Simulation summary

Calculations on H-decorated O vacancy near the interface of amorphous Al2O3 on amorphous InGa3Zn2O8 (1.2 Å into the a-Al2O3 from interface 1) with DFT-r2SCAN (remark: one site in one model; a nearby site is lower; a lower state of another sort isn't counted; includes a wider rearrangement of the stack; a lower structure may be missing; the passivant doesn't stay bonded at the defect; its depth differs with its charge; not checked against measurements) yield an E_bind (> 0 if bound) relative to interstitial H 4.1 Å into amorphous Al2O3, E_F at VBM (a-InGa3Zn2O8) of 0.24 eV, a binding energy (positive if bound) relative to interstitial H 4.1 Å into the amorphous Al2O3, Fermi level at mid-gap of amorphous InGa3Zn2O8 of 0.24 eV and an E_bind (> 0 if bound) relative to interstitial H 4.1 Å into amorphous Al2O3, E_F at CBM (a-InGa3Zn2O8) of 0.24 eV.